r2SCAN-D4//ωB97X-D3(BJ) predicts that the gas-phase ion-pair formation e⁻ + InCl3(NH3) → InCl3⁻ + NH3⁺ + e⁻ (remark: not checked against measurements) has a reaction threshold energy from thermochemistry at 0 K of 8.64 eV.
PBE0-D3(BJ)//ωB97X-D3(BJ) predicts that the gas-phase ion-pair formation e⁻ + GeHMeCl → GeHMe⁺ + Cl⁻ + e⁻ (remark: not checked against measurements) has a reaction threshold energy from thermochemistry at 0 K of 7.97 eV.
PBEsol ΔSCF on r2SCAN+rVV10 geometries gives a surface Mg atom (bonded to 5 O, and to W of the adsorbate; level with the adsorbate-free surface's top heavy atom) beside intact adsorbed W(CO)6 on bare MgO (100) substrate (coverage 0.71 per nm²) (remark: its lab check passed, but had no case like this; its calibration, in a metal, may not carry over) a Mg 2p3/2 binding energy (referenced to the vacuum level of the adsorbate-free surface, calibrated to one measured line) of 53.61 eV.
RPBE ΔSCF on r2SCAN+rVV10 geometries gives a surface Al atom (bonded to 6 Ru and 3 Al, and to 2 C and Ru of the adsorbate; 0.1 Å below the adsorbate-free surface's top heavy atom) beside intact adsorbed tricarbonyl(1,3-cyclohexadiene)ruthenium on bare RuAl(110) (coverage 1.00 per nm²) (remark: its lab check passed, but had no case like this) a binding energy offset of the aluminum 2p3/2 photoemission peak from the substrate's own peak of 0.74 eV.
PBEsol on rescaled r2SCAN geometries gives a free-standing (111) nanofilm (thickness 0.62 nm) of cubic nickel disilicide (NiSi2) [#225] (6 atomic layers, both faces Si-terminated and cut 0.78 Å above the next Ni layer, with 8 N atoms/nm² adsorbed in an ordered layer on the top face, 300 K, current along [1-21]) (remark: not checked against measurements) a ballistic electrical conductance per unit width with a rigid -0.2 eV shift of the Fermi level of 5.14 G₀/nm, a ballistic electrical conductance per unit width with a rigid -0.1 eV shift of the Fermi level of 4.67 G₀/nm, a ballistic electrical conductance per unit width with a rigid +0.1 eV shift of the Fermi level of 4.30 G₀/nm and a ballistic electrical conductance per unit width with a rigid +0.2 eV shift of the Fermi level of 4.12 G₀/nm.
LDA gives Y-substituted SrTiO3 perovskite (2 Y replacing Sr, 1 Sr vacancy, 4-f.u. cell) (lowest arrangement found, stress-free, space group Pm, pseudocubic axes a ≤ b ≤ c) (remark: not checked against measurements; the cell is polar, so this may be a frozen ferroelectric's response; omits the quantum motion that keeps real SrTiO3 non-polar; includes local shifts around the defects) a P_ion (formal charges) of 30.1 μC/cm2.
rev-vdW-DF2//r2SCAN+rVV10 gives the reaction N(surface) + 3/2 Br2(g) → 3 Br(surface) + 1/2 N2(g) on originally bare AlN(10-10) in which 4.3 N per nm² were replaced by 3 Br apiece (0.93 nm² cell) (remark: not checked against measurements; a rebuilt layer, which a real surface needn't reach) an average ΔE of reaction over the coverage range from zero to the present coverage of -3.45 eV.
r2SCAN gives wurtzite GaN with B on 16.7% of the cation sites ((0001) film at +1% biaxial strain, one quasi-random Ga40B8N48 cell, single domain) (remark: not checked against measurements; linear only in small strains) a piezoelectric coefficient e31 of -0.27 C/m2, a piezoelectric coefficient e15 of -0.06 C/m2 and an e31,f piezoelectric coefficient of a substrate-clamped film of -0.27 C/m2.
B2GP-PLYP-D3(BJ)//ωB97X-D3(BJ) predicts that the gas-phase dissociative electron attachment e⁻ + InH(NMe3) → In(NMe3)⁻ + H (remark: not checked against measurements) has a reaction threshold energy from thermochemistry at 0 K of 2.53 eV.
transition-state theory on ωB97M(2)//PBE0-D3(BJ) predicts that the gas-phase reaction BMe2(iPr) → BHMe2 + propene (remark: not checked against measurements) has a log10 of the first-order rate coefficient at the high-pressure limit, in s⁻¹, at 200 °C of -3.4, a log10 of the first-order rate coefficient at the high-pressure limit, in s⁻¹, at 300 °C of -0.7 and a log10 of the first-order rate coefficient at the high-pressure limit, in s⁻¹, at 400 °C of 1.3.
r2SCAN gives a substitutional Ni impurity at the Si site (NiSi) in cubic cobalt monosilicide (CoSi) [#198] (remark: it's magnetic in only some functionals) a point-defect relaxation volume from a 216-site supercell calculation of 2.1 Å^3, a d_min(defect–Co) of 2.41 Å, a Bader charge on the Ni point-defect atom of -0.03 e and a local magnetic moment of the Ni defect atom, positive when parallel to the cell's total moment of 0.60 Bohr magnetons.
rev-vdW-DF2//r2SCAN+rVV10 predicts that the reaction HfCp(NMe2)3 → C11H22HfN3* + H* (by C-H scission; HfCp(NMe2)3 = (cyclopentadienyl)tris(dimethylamido)hafnium) at a full inhibitor layer of acetic acid (bound by AcOH → C2H3O2* + ½ H2; 6.7 per nm²), less one molecule per cell, on clean Cu(111) surface (1.48 nm² cell) (remark: not checked against measurements; an unconfirmed saddle) has an apparent barrier (transition state vs. separated reactants) of 0.77 eV, an E_TS − E_IS, with the adsorbed state as initial state (IS) of 1.26 eV and a transition-state destabilization by the inhibitor (positive if raised), inhibited minus uninhibited surface at their respective best sites of 1.11 eV.
rev-vdW-DF2 predicts that CH3Cl* on Co/Si-terminated CoSi2(110) (remark: this method missed its lab check) has an E_ad (negative = bound) of -0.55 eV and a formation energy referenced to gas-phase CH4, HCl and H2 of 0.30 eV.
HSE06 on r2SCAN geometries gives an O atom (bonded to 2 In and 2 Zn at 2.02 to 2.17 Å) in amorphous ternary oxide containing indium and zinc in a mole ratio of 1 to 1 (defect-free, quenched sample 1) (remark: such values missed their lab check; a learned potential made the glass) a ¹⁷O QCC (C_Q) of -2.76 MHz.
r2SCAN+rVV10 predicts that one CO2 molecule in SiBCN (amorphous, 8 at% H, model formula Si28B24N54C8H10) (at one cell's lowest site, centred 2.78 Å from the nearest atom of the undisturbed glass, closest contact O to H 2.41 Å, at rest) (remark: the glass is a bond-switching model; for the intact gas, which may also react with the glass) has a 7th highest harmonic frequency of the guest (host atoms fixed) of 50 1/cm and a 8th highest harmonic frequency of the guest (host atoms fixed) of 30 1/cm.
transition-state theory on r2SCAN+rVV10 predicts that the reaction Ru(C5H5)* + H2 → RuH* + CpH on amorphous Si3N4 with 4.3 NH2 and 4.3 NH per nm², carrying the product of N-H* + RuCp2 → N-Ru(C5H5)* + CpH (1.16 nm² cell, gas at 10 Pa) (remark: not checked against measurements; from a constrained structure, not a true saddle; its edge-sharing tetrahedra may be unusually reactive; one patch of a glass that a learned potential made; the reference surface relaxed to a lower form; the slab has a lower form; the surface rearranged as it relaxed; with estimated vibrations) has a log10 of the frequency factor for reaction of the adsorbed molecule in s⁻¹ at 250 °C of 12.1 and a log10 k_fwd (k_fwd in s⁻¹, adsorbed reactant) at 250 °C of 6.1.